Compound	System	Theory	Remark	Result
α-cristobalite SiO2(101) with 4.9 Q³ silanols/nm²	C atom (in C5H15N2Si; bonded to 3 H and N; one of 4 alike) of the adsorbed product of the step O-H* + SiMe2(NMe2)2 → O-SiMe(NMe2)2* + CH4, coverage 0.61 per nm²	r2SCAN ΔSCF on r2SCAN+rVV10 geometries	its lab check passed, but had no case like this; the product may have lower forms	C 1s binding energy (referenced to the vacuum level of the adsorbate-free surface, calibrated to one measured line) 291.10 eV
Ru(0001) (clean surface)	C atom (bonded to 3 H and Al, and to Ru of the surface; one of 2 alike) of intact adsorbed AlHMe2, coverage 0.99 per nm²	r2SCAN ΔSCF on r2SCAN+rVV10 geometries	its lab check passed, but had no case like this; at best metastable, as a reacted form is lower	C 1s binding energy (referenced to the Fermi level, calibrated to one measured line) 283.35 eV